Simulation summary

1. orthorhombic diantimony trisulfide, Re substituting for Sb, on the 4c site with 6 S neighbours at a mean 2.84 Å: DD-RSH-CAM (remark: this charge state isn't settled) distance from the Re atom to its nearest neighbour, S (charge -1) 2.36 Å, displacement of the Re atom from the lattice site (charge -1) 0.11 Å, distance from the Re atom to its nearest neighbour, S (charge -2) 2.36 Å, displacement of the Re atom from the lattice site (charge -2) 0.12 Å, distance from the Re atom to its nearest neighbour, S (charge -3) 2.34 Å, displacement of the Re atom from the lattice site (charge -3) 0.11 Å